Calculated properties

Task: estimate the HSE06 hybrid DFT result for the H_i-O_C complex in 4H-SiC (charge-state-specific ground-state geometry) (remark: not checked against measurements).
Answer: relaxation volume of the defect with charge +1, electron chemical potential at the VBM 3.4 Å^3, relaxation volume (charge state +1, electron reservoir at the CBM) 3.8 Å^3, change in formation energy per unit tensile biaxial strain in the (001) plane for charge state +1 with the Fermi level at the valence band maximum -146 meV/%, dE_f/dε for uniaxial stress ∥ [100] (ε > 0 in tension, q = +1, EF = E_VBM, min. over orientations) -156 meV/% and formation energy change per unit tensile strain under [100] uniaxial stress, highest value over orientations, q = +1, EF at the valence band maximum 12 meV/%

Task: estimate the scalar-relativistic r²SCAN result for an isolated pair of neutral As and Ag atoms (lowest electronic state found, classical scattering by the repulsive part of the potential, As striking Ag at rest, by laboratory energy) (remark: not checked against measurements).
Answer: Sn at 169 eV 366 eV Å², Sn at 508 eV 716 eV Å², Sn at 1695 eV 1310 eV Å² and Sn at 5084 eV 2070 eV Å²

Task: estimate the r²SCAN+rVV10 result for the reaction O-H* + O-SiH2I* → (O)2SiH2* + HI (later ligand exchange; following O-H* + SiH2I2 → O-SiH2I* + HI; the grafted Si is bonded to one O of the surface) on amorphous SiO2 with 4.1 OH/nm² (1.45 nm² simulation cell) (remark: one patch of a glass that a learned potential made).
Answer: lower bound on the imaginary vibrational wavenumber of the transition state 27 cm^-1

Q: What does transition-state theory on r²SCAN+rVV10 give for the reaction H2 → H* + H* (with one H going to the surface's O) on Mo(110) with a (2×1) overlayer of 0.5 ML O in threefold hollow sites (1.12 nm² slab cell, gas phase at 10 Pa) (remark: this method missed its lab check on barriers; with estimated vibrations)?
A: The log10 of the pre-exponential factor for the reaction from the adsorbed state in s⁻¹ at 250 °C is 12.9 and the log10 of the forward rate constant from the adsorbed state (s⁻¹) at 250 °C is 6.8.

Task: estimate the rev-vdW-DF2 result for the reaction Co(acac)2(g) + Si2H6(g) → CoSi2(s) + CH3CHCHC(CH3)O(g) + CH3CCH(g) + HCHO(g) + CO(g) + 2 H2(g) + H2O(g) (acac: acetylacetonate) (remark: this method missed its lab check, putting depositions too far uphill).
Answer: reaction energy (electronic) 2.04 eV, free energy change of the reaction at 200 °C, 1 bar of each gas -1.72 eV, free energy change of the reaction at 300 °C, 1 bar of each gas -2.45 eV and free energy change of the reaction at 400 °C, 1 bar of each gas -3.17 eV

Task: estimate the r2SCAN meta-GGA result for an O atom (bonded to 2 Ga and 1 Zn; 3.10 Å from the defect) at an O vacancy (charge +2; the missing O was bonded to 3 Ga; nearest metals Ga at 1.9 Å, Ga at 1.9 Å, Ga at 2.4 Å, Zn at 2.7 Å and Zn at 3.1 Å) in amorphous In-Ga-Zn oxide (In:Ga:Zn = 1:3:2) (remark: such values missed their lab check; a learned potential made the glass).
Answer: electric quadrupole coupling constant C_Q of the O-17 nucleus 4.92 MHz and asymmetry ηQ of the quadrupole coupling tensor 0.32

Q: What does HSE06 hybrid DFT give for a Si dangling bond (backed by two Si and one Ge, a model of the Pb1 centre) near the interface of SiO2 on fully strained Si0.75Ge0.25(001) (a∥ = a_Si) (1.0 Å into the Si0.75Ge0.25 from interface 1, total charge 0, reaction: Si• + HF → Si-F + H) (remark: one path at one site in one model; an end point may not be fully relaxed; not checked against measurements)?
A: The final-state energy on the reaction path, measured from the unreacted neutral dangling bond and isolated HF is 0.62 eV and the ΔE_rxn (separated reactants → separated products) is 0.59 eV.

Task: estimate the LC-ωPBE result for an N dangling bond (backed by two Si and one Ga) near the interface of Si3N4 on the polar faces of GaN (1.1 Å into the amorphous Si3N4 from interface 1, the Ga face, (0001), of GaN against Si3N4, total charge 0, reaction: N• + H2 → N-H + H) (remark: one path at one site in one model; the released atom ends up bonded, not free; an end point may not be fully relaxed; more than one step, with one saddle converged; the path dips below its end; the products have a lower arrangement; not checked against measurements).
Answer: activation energy for the reverse reaction, Ea,r 1.31 eV

Task: estimate the ωB97M-V//ωB97X-D3(BJ) result for the gas-phase dissociation HfCp2(OMe)2⁺ → HfCp(OMe)2 + Cp⁺ (remark: not checked against measurements).
Answer: ΔE_diss(0 K) 4.42 eV

Q: What does r²SCAN+rVV10 give for a single Al adatom on Pd(111) (remark: this method missed its lab check on barriers; the slab's magnetism may be an artefact)?
A: The ΔE_hop, easy direction is 0.179 eV.

Task: estimate the r2SCAN meta-GGA result for an O atom (bonded to 3 In at 2.02 to 2.23 Å) in amorphous oxide with a metal composition of In:Ga:Zn = 4:1:1 (pristine, quenched model 1) (remark: such values missed their lab check; a learned potential made the glass).
Answer: electric quadrupole coupling constant C_Q of the O-17 nucleus 5.60 MHz and asymmetry ηQ of the quadrupole coupling tensor 0.32

Task: estimate the HSE06 hybrid DFT result for an O vacancy holding one H (charge 0; as H on metal; the missing O was bonded to 4 In; nearest metals In at 2.0 Å, In at 2.2 Å, In at 2.2 Å, In at 2.7 Å and Zn at 3.6 Å) in amorphous ternary oxide containing indium and zinc in a mole ratio of 2 to 1 (remark: not checked against measurements; a learned potential made the glass; it may ionize in a larger cell).
Answer: ΔE vs. the mean of the q+1 and q−1 charge states (state q never stable if ΔE > 0) 0.96 eV

Task: estimate the r2SCAN meta-GGA result for BaPtSi3 [I4mm, #107] (at the r2SCAN equilibrium geometry).
Answer: ρλ along the a axis at constant λ 14.7 ×10⁻¹⁶ Ω m², ρ₀λ product along c (constant mean free path approximation) 22.9 ×10⁻¹⁶ Ω m² and ρλ product (constant mean free path, from the direction-averaged conductivity) 16.7 ×10⁻¹⁶ Ω m²

Task: estimate the r²SCAN on PBEsol geometries result for randomly distributed Al vacancies in Al3Ta [I4/mmm, #139] (DO22 structure, 6.2 defects/100 lattice sites = 8% of Al positions).
Answer: approx. Ta share of PDOS(EF) 91 % and approx. Al share of PDOS(EF) 9 %

Q: What does r²SCAN+rVV10 give for SrTiO3 perovskite (1 In replacing Ti, 1 H interstitial, 8-f.u. cell) (most favorable arrangement found, cell and ions relaxed, space group P1, referred to pseudo-cubic axes a ≤ b ≤ c) (remark: not checked against measurements; omits the quantum motion that keeps real SrTiO3 non-polar; includes local shifts around the defects)?
A: The average polar displacement of Ti along a is 0.041 Å, the b component of the average Ti polar displacement is 0.006 Å and the c component of the average Ti polar displacement is 0.112 Å.

Q: What does r²SCAN+rVV10//rev-vdW-DF2 give for NbAl3 (213) [I4/mmm, #139] (outer planes as cut: Al/Al/Al/Nb at depths of 0.0/0.4/0.7/1.1 Å, axes: 3.8 × 3.8 × 8.6 Å) (remark: not checked against measurements)?
A: The work function φ is 4.33 eV.

Task: estimate the r²SCAN+rVV10 result for adsorbed H2O on clean Pnma NiSi(010), with b the shortest cell edge (molecular adsorption, coverage 0.89 nm⁻²) (remark: the thin slab distorts; the surface is metastable, as it has a lower form).
Answer: closest bonding distance of adsorbate O to surface Si 1.90 Å and maximum adsorption-induced O–H bond length change 0.050 Å

Q: What does HSE06 hybrid DFT give for 6H-CaAlSi (at the r2SCAN equilibrium geometry)?
A: The ρλ along the a axis at constant λ is 18.2 ×10⁻¹⁶ Ω m², the ρ₀λ product along c (constant mean free path approximation) is 53.4 ×10⁻¹⁶ Ω m² and the ρλ product (constant mean free path, from the direction-averaged conductivity) is 23.3 ×10⁻¹⁶ Ω m².

Q: What does rev-vdW-DF2 give for an ordered monolayer of the thiol C11H24OS (R-SH → RS* + ½ H2, R = 11-hydroxyundecyl) on bare Cu(111) (4.55 molecules per nm², 1 per cell) (remark: this kind of calculation missed its lab check; without the metal adatoms that real thiolates bind; such tilts were far too large)?
A: The angle between the chain axis and the surface normal is 39 degrees.

Task: estimate the LAK ΔSCF on r²SCAN geometries result for a Zn atom (neighbours O at 1.99, 2.02 and 2.16 Å; H at 1.72 and 1.96 Å; nearest metal In at 2.87 Å; 1.72 Å from the defect) at an O vacancy holding two H (charge 0; as two H on metals; the missing O was bonded to 3 In and 1 Zn; nearest metals In at 1.8 Å, Zn at 2.0 Å, In at 2.2 Å, In at 2.6 Å and Ga at 3.5 Å) in amorphous InGaZnO4 (remark: not checked against measurements; a learned potential made the glass; includes a lasting rearrangement of the glass).
Answer: Zn 2p core-level binding energy shift relative to the Zn average in the defect-free film 0.68 eV

Task: estimate the r²SCAN+rVV10 result for h-BN-like GaN with 8.33% Sb substitution on the cation sublattice, layers constrained to be planar (unstressed, disorder represented by a single Ga44Sb4N48 quasirandom cell).
Answer: mean qB(Ga) 1.69 e, mean qB(Sb) 1.61 e and mean qB(N) -1.68 e

Q: What does r²SCAN+rVV10 give for polar orthorhombic (Pca21) ZrO2 with Ti on 6.25% of the cation sites ((001) film at +3% biaxial strain, one quasi-random Zr30Ti2O64 cell, uniform polarization reversal through the tetragonal structure) (remark: not checked against measurements; the tetragonal structure is no minimum here, so the path may pass by others)?
A: The reaction energy of polarization switching, E_final − E_initial, without dopant rearrangement is 4.0 meV per formula unit and the spontaneous polarization Ps (half the switched charge along c) is 35.6 μC/cm².

Task: estimate the PBEsol with a finer k-mesh on r²SCAN+rVV10 geometries result for a shorted metal-ferroelectric-metal structure of Pca2_1 Hf0.5Zr0.5O2(001) with W(110) as top and bottom electrodes (single-domain ordered alloy 8 cation planes thick, atomically sharp interfaces, body-centered cubic tungsten strained to the film, top contact with yttrium replacing every outermost cation and 1/2 oxygen removed per replaced cation, polarization measured from cubic fluorite and directed toward that contact) (remark: the same calculation in HSE06 missed its lab check).
Answer: n-type Schottky barrier with polarisation pointing away from the interface 1.22 eV, n-type SBH (polarization into the interface) 0.85 eV, p-type Schottky barrier with polarisation pointing away from the interface 2.79 eV and hole injection barrier at the electrode to which the polarization points 3.17 eV

Task: estimate the CCSD(T)//ωB97X-D3(BJ) result for the gas-phase dissociation TiF(NMe2) → Ti(NMe2) + F (remark: not checked against measurements; a ground state's spin is unsure).
Answer: bond dissociation energy at 0 K 6.67 eV

Task: estimate the DFT-LDA result for wurtzite GaN with 41.7% Sc on the cation sublattice ((0001) epitaxial film, -1% biaxial strain, alloy modeled by one Ga28Sc20N48 SQS) (remark: the same calculation in HSE06 missed its lab check).
Answer: theoretical VBM–CBM gap (counting any defect levels) 2.89 eV

Q: What does r2SCAN meta-GGA give for an In atom (bonded to 5 O; 2.66 Å from the defect) at interstitial H (charge -1; as a hydroxyl; nearest metals Zn at 2.5 Å, Zn at 2.5 Å, Zn at 2.6 Å, In at 2.7 Å and In at 2.7 Å) in amorphous oxide with a metal composition of In:Ga:Zn = 2:1:3 (remark: such values missed their lab check, which had only other elements; a learned potential made the glass; metals trap two of the electrons, and in HSE06 such forms are almost never as stable as charge +1; includes a lasting rearrangement of the glass)?
A: The quadrupole coupling constant C_Q of ¹¹⁵In is -312 MHz and the asymmetry ηQ of the quadrupole coupling tensor is 0.37.

Q: What does rev-vdW-DF2 give for surface decomposition of CH3N* to CH2N* + H* on the Si termination of TaSi2(10-12) (remark: not checked against measurements; the surface itself rearranges)?
A: The reaction energy at infinite separation of the adsorbed species is 0.38 eV.

Q: What does r2SCAN meta-GGA give for an O atom (bonded to 3 Ga; 3.00 Å from the defect) at interstitial H (charge -1; as a hydroxyl; nearest metals Ga at 2.6 Å, Ga at 2.6 Å, Ga at 2.7 Å, Ga at 2.8 Å and Ga at 2.8 Å) in amorphous ternary oxide containing indium and gallium in a mole ratio of 1 to 5 (remark: such values missed their lab check; a learned potential made the glass; metals trap two of the electrons, and in HSE06 such forms are almost never as stable as charge +1; includes a lasting rearrangement of the glass)?
A: The electric quadrupole coupling constant C_Q of the O-17 nucleus is 5.58 MHz and the asymmetry ηQ of the quadrupole coupling tensor is 0.13.

Q: What does r²SCAN+rVV10 give for a rearranged surface-fluorinated m-HfO2(-111) slab bearing F, with a further 2 F substituted for each of 3.1 O atoms per nm² (in-plane supercell area: 1.31 nm2) (remark: a rebuilt layer, which a real surface needn't reach)?
A: The mean Bader charge of lifted surface Hf bonded to 2 F from the added atoms, before modification is 2.77 e and the ⟨q_Bader⟩ after modification, lifted surface Hf bonded to 2 added F is 2.87 e.

Task: estimate the rev-vdW-DF2 result for the Pt(111) surface reaction C2(ad) → 2 C(ad) (remark: not checked against measurements).
Answer: reaction energy at infinite separation of the adsorbed species -1.22 eV

Task: estimate the HSE06 hybrid DFT result for O interstitial in 1:2:1 (In:Ga:Zn) amorphous In-Ga-Zn oxide (at a site where it rests at charge 0 as a peroxide ion, with O bonded to In at 2.14 Å, In at 2.20 Å, and O bonded to Zn at 2.01 Å, Zn at 2.21 Å, In at 2.25 Å, Fermi level at the conduction band minimum, against ½O2) (remark: a learned potential made the glass; not checked against measurements, and a related check on crystals missed; a single hole may be bound too weakly; one site in one model).
Answer: E_form, charge state -1 0.46 eV

Q: What does harmonic transition-state theory on RPBE//rev-vdW-DF2 give for the surface reaction CH3NHCCH2_ads → CH2CNHCH2_ads + H_ads on single-crystal Ru(0001)?
A: The log10 of the forward rate constant in s⁻¹ at 200 °C is 5.0, the log10 of the forward rate constant in s⁻¹ at 300 °C is 6.3, the log10 of the forward rate constant in s⁻¹ at 400 °C is 7.3 and the log₁₀(k_−1/s⁻¹), reverse step, per site with θ = 1 for each reacting adsorbate, T = 300 °C is 5.5.